Relaxed structures from a DFT study of C on P's site at the P core of the 30° Shockley partial in GaP (F-43m)

They can include metastable forms and reference structures, such as a clean host or a free molecule. Learned potentials proposed many of the starting structures, and made any amorphous part.

The defect in the dipole's cell (CGa288P287, charge -2, net moment 1 μB), relaxed in r2SCAN:
576
Lattice="20.6184 -18.908 0.9328 19.5518 18.908 -0.8187 0 0 15.4207" pbc="T T T"
P 12.014 9.042 -0.346
Ga 27.649 9.887 -0.273
P 16.526 5.881 -0.177
Ga 25.449 6.695 -0.196
P 18.738 9.028 -0.156
P 25.434 9.054 -0.199
Ga 14.259 9.821 -0.225
P 14.286 12.189 -0.198
Ga 16.576 3.517 -0.115
Ga 23.286 3.537 -0.093
P 23.23 5.897 -0.145
Ga 18.757 6.666 -0.145
Ga 20.968 9.813 -0.149
P 20.972 12.173 -0.114
Ga 16.53 12.969 -0.125
Ga 23.198 12.958 -0.139
P 23.227 15.315 -0.066
Ga 14.575 0.344 0.042
P 16.593 15.33 -0.04
Ga 18.838 16.13 -0.014
P 12.434 -0.533 0.113
Ga 25.822 -2.746 0.228
Ga 12.185 -2.957 0.298
P 28.168 -6.669 0.387
C 10.328 -3.726 0.443
P 30.426 -3.447 0.388
Ga 30.408 -5.835 0.479
Ga 10.324 -5.713 0.453
P 8.126 -6.682 0.576
Ga 5.897 -2.817 0.699
Ga 32.696 -2.699 0.827
P 5.911 -0.433 0.853
Ga 3.77 0.413 0.94
P 39.628 -0.408 1.067
Ga 37.431 0.397 1.122
P 32.868 -0.352 1.229
P 4.065 2.766 1.162
Ga 6.344 3.521 1.233
P 6.388 5.893 1.325
Ga 33.163 3.611 1.443
P 33.198 5.959 1.478
Ga 8.641 6.657 1.497
P 9.233 -0.655 1.614
P 10.984 2.686 1.617
P 30.951 2.89 1.609
Ga 28.759 6.745 1.609
P 28.745 9.087 1.631
Ga 10.894 9.858 1.557
Ga 13.207 3.516 1.726
P 13.161 5.885 1.654
P 26.561 5.909 1.723
Ga 15.397 6.671 1.735
P 15.386 9.037 1.716
Ga 24.309 9.821 1.735
P 17.72 2.741 1.834
P 24.404 2.75 1.838
Ga 19.941 3.528 1.845
Ga 26.613 3.547 1.775
P 19.884 5.887 1.79
Ga 22.108 6.674 1.782
P 22.085 9.031 1.773
Ga 17.622 9.819 1.769
P 17.639 12.181 1.805
P 24.306 12.173 1.768
Ga 19.873 12.968 1.824
P 28.885 -0.388 1.882
Ga 24.53 0.39 1.936
P 19.925 15.329 1.905
Ga 22.158 16.125 1.887
P 15.654 -0.409 2.01
P 22.319 -0.403 1.972
Ga 11.309 0.349 1.951
Ga 17.854 0.383 1.978
P 18.008 -16.142 2.123
Ga 20.234 -15.345 2.093
P 20.224 -3.545 2.105
Ga 9.363 -3.026 2.067
Ga 15.724 -2.77 2.105
Ga 22.447 -2.761 2.108
P 20.295 -12.983 2.167
Ga 15.862 -12.177 2.222
Ga 22.529 -12.199 2.179
P 15.865 -9.823 2.245
P 22.549 -9.835 2.204
Ga 24.786 -9.054 2.249
Ga 18.084 -9.042 2.204
P 18.062 -6.685 2.186
P 24.777 -6.69 2.22
Ga 20.283 -5.903 2.171
P 13.52 -3.573 2.177
P 26.97 -3.535 2.197
Ga 29.203 -2.707 2.238
Ga 30.939 0.632 2.241
Ga 11.409 -9.027 2.345
P 11.384 -6.683 2.343
Ga 13.598 -5.918 2.265
Ga 27.013 -5.897 2.289
P 29.279 -9.866 2.39
P 31.533 -6.667 2.442
Ga 6.973 -5.944 2.499
P 7.067 -3.605 2.54
Ga 33.787 -5.911 2.652
P 33.84 -3.547 2.737
Ga 7.246 0.342 2.653
Ga 36.108 -2.777 2.83
P 2.718 -0.411 2.862
Ga 0.53 0.401 2.919
P 36.334 -0.417 3.034
Ga 34.143 0.366 3.13
P 7.513 2.685 3.143
P 34.246 2.757 3.328
Ga 32.091 6.748 3.42
Ga 9.789 3.439 3.475
Ga 29.885 3.706 3.548
P 9.776 5.835 3.452
P 29.856 6.028 3.539
P 12.016 9.043 3.51
Ga 12.013 6.66 3.557
Ga 14.259 9.827 3.632
Ga 27.636 9.851 3.577
P 14.354 2.738 3.695
P 27.726 2.762 3.696
Ga 16.583 3.526 3.743
P 16.53 5.889 3.678
P 23.229 5.892 3.708
Ga 18.761 6.672 3.711
Ga 25.447 6.689 3.656
P 18.745 9.034 3.698
P 25.42 9.043 3.655
Ga 20.975 9.822 3.705
P 14.281 12.196 3.66
P 20.989 12.183 3.739
Ga 16.525 12.972 3.735
Ga 23.219 12.974 3.709
Ga 27.799 0.379 3.825
P 21.07 2.743 3.784
Ga 23.284 3.533 3.76
P 16.582 15.333 3.826
P 23.29 15.335 3.77
Ga 18.826 16.129 3.847
P 18.991 -0.403 3.907
P 25.603 -0.403 3.902
Ga 14.49 0.38 3.906
Ga 21.197 0.385 3.889
P 21.334 -16.139 4.014
Ga 23.579 -15.347 4.028
P 16.87 -3.546 4.039
Ga 19.086 -2.762 4.017
P 12.283 -0.433 3.969
Ga 16.903 -15.346 4.068
P 16.96 -12.982 4.135
P 23.643 -12.983 4.109
Ga 19.183 -12.195 4.103
P 19.198 -9.833 4.129
Ga 21.425 -9.049 4.128
P 21.408 -6.688 4.108
Ga 16.941 -5.902 4.113
Ga 23.639 -5.909 4.133
P 23.582 -3.549 4.059
Ga 12.436 -2.798 4.117
Ga 25.812 -2.754 4.091
Ga 25.89 -12.21 4.174
P 25.917 -9.838 4.189
Ga 14.751 -9.043 4.184
P 14.732 -6.694 4.175
P 28.171 -6.668 4.242
P 10.232 -3.552 4.234
P 30.44 -3.443 4.239
P 12.532 -9.816 4.253
Ga 28.161 -9.049 4.292
Ga 10.291 -5.909 4.291
Ga 30.413 -5.833 4.333
P 8.073 -6.712 4.421
Ga 5.989 -2.794 4.51
P 6.158 -0.423 4.638
Ga 32.732 -2.731 4.671
Ga 3.935 0.386 4.745
Ga 31.006 0.629 4.723
P 39.582 -0.408 4.94
Ga 37.383 0.398 5.007
P 4.095 2.753 5.004
P 33.056 -0.409 5.076
Ga 6.364 3.508 5.069
P 6.399 5.886 5.166
Ga 33.182 3.62 5.275
P 33.203 5.968 5.328
Ga 8.649 6.653 5.347
P 30.986 2.875 5.425
Ga 10.895 9.859 5.412
P 10.961 2.686 5.482
P 13.157 5.881 5.513
Ga 28.754 6.748 5.491
P 28.742 9.088 5.496
Ga 13.195 3.509 5.589
Ga 26.603 3.549 5.612
P 19.886 5.888 5.645
P 26.555 5.909 5.579
Ga 15.395 6.671 5.59
Ga 22.109 6.673 5.636
P 15.387 9.037 5.569
P 22.083 9.03 5.629
Ga 17.625 9.819 5.623
Ga 24.305 9.816 5.593
P 24.302 12.169 5.627
P 29.061 -0.339 5.727
P 17.724 2.746 5.69
P 24.396 2.748 5.694
Ga 19.944 3.529 5.701
P 17.647 12.181 5.656
Ga 19.882 12.971 5.674
P 19.947 15.332 5.747
Ga 22.186 16.133 5.721
P 15.658 -0.404 5.832
P 22.295 -0.406 5.841
Ga 17.858 0.387 5.812
Ga 24.497 0.388 5.815
Ga 11.156 0.349 5.898
P 17.998 -16.14 5.982
Ga 20.228 -15.345 5.952
P 20.293 -12.982 6.023
Ga 22.526 -12.195 6.035
P 18.06 -6.683 6.045
Ga 20.281 -5.903 6.029
P 13.561 -3.56 6.047
P 20.215 -3.545 5.961
P 26.992 -3.518 6.05
Ga 15.759 -2.763 5.968
Ga 22.439 -2.763 5.965
Ga 15.866 -12.174 6.077
P 15.865 -9.821 6.104
P 22.55 -9.831 6.059
Ga 18.084 -9.04 6.06
Ga 24.789 -9.05 6.105
P 24.784 -6.683 6.075
Ga 13.608 -5.915 6.103
Ga 27.023 -5.886 6.142
Ga 29.231 -2.676 6.086
P 29.282 -9.868 6.243
Ga 11.418 -9.059 6.197
P 11.402 -6.719 6.198
P 31.532 -6.665 6.299
Ga 9.183 -2.859 6.275
Ga 6.969 -5.955 6.375
P 6.975 -3.615 6.448
Ga 33.783 -5.908 6.517
P 33.83 -3.543 6.615
Ga 36.094 -2.765 6.697
P 2.777 -0.403 6.66
Ga 0.576 0.398 6.733
Ga 7.146 0.377 6.668
P 9.222 -0.593 6.766
P 36.267 -0.399 6.929
Ga 34.057 0.427 7.05
P 7.475 2.722 7.02
P 34.233 2.794 7.193
Ga 9.767 3.44 7.34
P 9.771 5.836 7.312
Ga 32.088 6.736 7.279
Ga 29.89 3.599 7.383
P 29.872 5.956 7.386
Ga 12.009 6.662 7.413
P 12.017 9.044 7.365
Ga 27.626 9.847 7.437
P 27.707 2.776 7.542
P 16.532 5.894 7.534
Ga 25.441 6.68 7.515
P 25.415 9.035 7.512
Ga 14.262 9.824 7.486
P 14.29 12.191 7.512
Ga 27.874 0.423 7.619
P 14.364 2.736 7.551
P 21.066 2.742 7.642
Ga 16.584 3.532 7.597
Ga 23.282 3.532 7.618
P 23.223 5.89 7.566
Ga 18.762 6.674 7.566
P 18.743 9.035 7.554
Ga 20.973 9.82 7.561
P 20.981 12.18 7.596
Ga 16.535 12.971 7.585
Ga 23.209 12.969 7.569
P 23.246 15.328 7.641
P 25.661 -0.392 7.728
P 16.604 15.333 7.67
Ga 18.854 16.131 7.696
P 12.403 -0.424 7.811
P 18.96 -0.401 7.771
Ga 14.57 0.377 7.761
Ga 21.171 0.383 7.753
P 21.346 -16.141 7.859
Ga 23.591 -15.353 7.871
Ga 16.903 -15.342 7.93
P 16.874 -3.542 7.911
P 23.587 -3.543 7.911
Ga 19.087 -2.759 7.88
Ga 25.819 -2.746 7.938
P 16.96 -12.979 7.992
P 23.648 -12.987 7.955
Ga 19.184 -12.193 7.96
Ga 25.897 -12.219 8.021
P 19.199 -9.831 7.984
P 25.919 -9.844 8.041
Ga 14.744 -9.041 8.041
Ga 21.427 -9.048 7.984
P 14.719 -6.687 8.031
P 21.413 -6.686 7.962
Ga 16.934 -5.9 7.972
Ga 23.643 -5.905 7.986
Ga 12.452 -2.786 7.981
P 12.525 -9.821 8.123
Ga 28.161 -9.053 8.145
P 28.168 -6.671 8.097
P 30.426 -3.447 8.098
Ga 10.316 -6.003 8.165
Ga 30.408 -5.835 8.19
P 10.302 -3.693 8.165
P 8.075 -6.725 8.286
Ga 5.911 -2.767 8.406
Ga 32.696 -2.699 8.537
P 5.984 -0.398 8.571
Ga 3.82 0.401 8.638
P 39.645 -0.407 8.774
Ga 37.444 0.396 8.831
P 32.868 -0.352 8.94
P 4.069 2.763 8.869
Ga 6.343 3.524 8.938
P 6.39 5.896 9.032
Ga 33.162 3.614 9.155
P 33.196 5.964 9.193
Ga 8.645 6.653 9.206
P 10.975 2.684 9.335
P 30.951 2.891 9.32
Ga 28.758 6.74 9.322
P 28.743 9.082 9.344
Ga 10.895 9.858 9.267
Ga 13.197 3.515 9.439
P 13.159 5.886 9.367
P 26.559 5.905 9.434
Ga 15.395 6.673 9.447
P 15.387 9.038 9.427
P 17.717 2.744 9.547
P 24.403 2.748 9.549
Ga 26.612 3.544 9.487
P 19.882 5.887 9.502
Ga 22.106 6.672 9.494
P 22.081 9.03 9.485
Ga 17.624 9.821 9.48
Ga 24.304 9.816 9.45
P 17.643 12.184 9.515
P 24.302 12.169 9.482
Ga 19.878 12.971 9.534
P 9.152 -0.601 9.575
P 28.885 -0.388 9.592
Ga 24.529 0.389 9.646
Ga 19.939 3.527 9.558
P 19.94 15.332 9.618
Ga 22.179 16.13 9.603
P 15.635 -0.403 9.733
P 22.318 -0.405 9.681
Ga 11.241 0.342 9.713
Ga 17.841 0.385 9.694
P 18.013 -16.142 9.832
Ga 20.239 -15.347 9.801
P 20.22 -3.544 9.82
Ga 15.753 -2.762 9.841
Ga 22.444 -2.762 9.82
P 20.298 -12.985 9.876
Ga 15.861 -12.177 9.933
Ga 22.532 -12.201 9.887
P 22.55 -9.837 9.913
Ga 18.083 -9.041 9.914
P 18.062 -6.684 9.897
P 24.777 -6.692 9.929
Ga 20.284 -5.903 9.882
P 13.551 -3.554 9.923
P 26.97 -3.536 9.907
Ga 29.203 -2.707 9.948
P 15.864 -9.823 9.957
Ga 24.787 -9.057 9.957
Ga 13.603 -5.909 9.97
Ga 27.013 -5.898 9.998
Ga 30.939 0.633 9.951
P 29.281 -9.868 10.1
Ga 11.418 -9.057 10.081
P 11.399 -6.716 10.105
Ga 9.193 -2.854 10.104
P 31.535 -6.667 10.152
Ga 6.969 -5.955 10.236
P 6.982 -3.613 10.293
Ga 33.788 -5.911 10.362
P 33.843 -3.547 10.445
Ga 36.112 -2.777 10.537
Ga 7.249 0.37 10.483
P 2.748 -0.406 10.57
Ga 0.551 0.397 10.626
P 36.338 -0.417 10.74
Ga 34.146 0.366 10.837
P 7.487 2.718 10.873
P 34.248 2.757 11.037
Ga 32.091 6.748 11.142
Ga 9.77 3.433 11.188
P 9.773 5.832 11.168
P 12.015 9.041 11.222
Ga 29.885 3.705 11.259
P 29.856 6.028 11.252
Ga 12.009 6.657 11.269
Ga 14.258 9.825 11.343
Ga 27.636 9.848 11.293
P 14.344 2.73 11.408
P 27.726 2.762 11.408
P 16.525 5.885 11.39
P 23.228 5.891 11.42
Ga 18.757 6.669 11.423
Ga 25.446 6.688 11.368
P 18.742 9.032 11.41
P 25.419 9.042 11.367
Ga 20.973 9.819 11.418
P 14.281 12.195 11.37
Ga 16.525 12.971 11.445
Ga 23.215 12.972 11.428
Ga 27.799 0.379 11.535
P 21.069 2.742 11.495
Ga 16.575 3.521 11.456
Ga 23.283 3.532 11.471
P 20.986 12.181 11.451
P 16.583 15.333 11.534
P 23.284 15.334 11.508
P 18.992 -0.405 11.616
P 25.603 -0.403 11.612
Ga 14.464 0.372 11.644
Ga 21.198 0.384 11.598
Ga 18.827 16.13 11.555
P 21.338 -16.141 11.723
Ga 23.582 -15.349 11.735
Ga 19.086 -2.763 11.739
P 12.243 -0.431 11.74
Ga 16.905 -15.347 11.777
P 16.962 -12.983 11.844
P 23.645 -12.984 11.818
Ga 19.185 -12.196 11.811
P 19.199 -9.833 11.838
Ga 21.426 -9.05 11.837
P 21.409 -6.69 11.818
Ga 16.941 -5.903 11.826
Ga 23.64 -5.91 11.842
P 23.583 -3.55 11.769
P 16.87 -3.547 11.777
Ga 25.812 -2.754 11.801
Ga 25.891 -12.209 11.882
P 25.917 -9.837 11.899
Ga 14.751 -9.04 11.895
P 14.732 -6.691 11.882
P 30.441 -3.443 11.948
Ga 12.426 -2.794 11.863
P 12.533 -9.816 11.993
Ga 28.161 -9.049 12.001
P 28.171 -6.668 11.951
Ga 10.285 -5.902 12.045
Ga 30.413 -5.833 12.042
P 8.071 -6.716 12.149
P 10.225 -3.544 12.109
Ga 5.981 -2.797 12.284
Ga 32.733 -2.731 12.379
P 6.127 -0.425 12.412
Ga 31.007 0.629 12.432
Ga 3.915 0.39 12.491
P 39.585 -0.408 12.643
Ga 37.386 0.398 12.712
P 4.086 2.759 12.722
P 33.057 -0.409 12.784
Ga 6.35 3.526 12.79
P 6.393 5.897 12.885
Ga 33.184 3.616 12.986
P 33.206 5.962 13.042
P 30.987 2.874 13.136
Ga 8.645 6.657 13.058
Ga 10.894 9.86 13.122
P 10.935 2.654 13.207
P 13.146 5.865 13.225
Ga 28.755 6.754 13.204
P 28.745 9.093 13.211
Ga 13.178 3.487 13.303
Ga 26.604 3.552 13.323
P 26.557 5.912 13.29
Ga 15.386 6.66 13.302
Ga 22.108 6.671 13.347
P 15.381 9.028 13.28
P 22.082 9.027 13.341
Ga 17.62 9.813 13.334
Ga 24.305 9.813 13.307
P 24.296 12.164 13.342
P 29.062 -0.339 13.437
P 17.722 2.74 13.399
P 24.398 2.749 13.405
Ga 19.942 3.526 13.412
P 19.884 5.885 13.356
P 17.64 12.176 13.367
Ga 19.874 12.967 13.385
Ga 22.165 16.129 13.443
P 15.668 -0.416 13.54
P 22.299 -0.406 13.549
Ga 17.864 0.381 13.522
Ga 24.5 0.39 13.525
P 19.931 15.328 13.462
P 17.999 -16.141 13.692
Ga 20.228 -15.345 13.66
P 20.293 -12.982 13.732
Ga 22.527 -12.195 13.744
Ga 20.282 -5.905 13.739
P 20.221 -3.547 13.675
Ga 15.722 -2.775 13.702
Ga 22.443 -2.763 13.676
Ga 11.159 0.328 13.741
Ga 15.868 -12.174 13.786
P 15.867 -9.821 13.813
P 22.551 -9.831 13.769
Ga 18.086 -9.042 13.77
Ga 24.789 -9.05 13.815
P 18.061 -6.685 13.755
P 24.784 -6.683 13.785
Ga 13.599 -5.912 13.806
P 13.515 -3.566 13.802
P 26.993 -3.518 13.759
Ga 29.232 -2.676 13.796
Ga 11.41 -9.025 13.931
Ga 27.023 -5.885 13.852
P 29.281 -9.866 13.954
P 11.39 -6.682 13.954
P 31.531 -6.665 14.009
Ga 6.962 -5.963 14.11
Ga 33.783 -5.908 14.227
P 7.017 -3.627 14.194
P 33.828 -3.544 14.324
Ga 9.306 -3.02 14.306
Ga 36.092 -2.765 14.405
P 2.744 -0.405 14.385
Ga 0.552 0.4 14.449
Ga 7.092 0.369 14.427
P 36.267 -0.4 14.635
P 7.465 2.715 14.734
P 9.162 -0.647 14.774
Ga 34.058 0.425 14.758
P 34.234 2.79 14.903
P 9.765 5.839 15.024
Ga 32.088 6.737 14.989
Ga 9.759 3.447 15.054
Ga 29.891 3.6 15.093
P 29.873 5.956 15.097
Ga 12.007 6.659 15.123
Ga 27.875 0.424 15.329
P 14.354 2.708 15.259
P 27.707 2.777 15.252
P 25.662 -0.392 15.439
P 21.07 2.744 15.351
P 18.971 -0.403 15.477
Ga 21.179 0.384 15.462
P 21.339 -16.14 15.573
Ga 16.903 -15.342 15.639
Ga 23.583 -15.348 15.585
P 16.875 -3.549 15.62
P 23.591 -3.543 15.621
Ga 19.087 -2.761 15.589
P 16.961 -12.979 15.702
P 23.644 -12.984 15.669
Ga 19.184 -12.193 15.669
Ga 25.892 -12.213 15.738
P 19.2 -9.832 15.694
Ga 14.746 -9.038 15.749
Ga 21.428 -9.048 15.694
P 14.717 -6.688 15.739
P 21.413 -6.687 15.673
Ga 16.93 -5.907 15.681
Ga 23.644 -5.904 15.696
P 12.528 -9.822 15.832
P 25.917 -9.84 15.755
Ga 28.159 -9.05 15.856
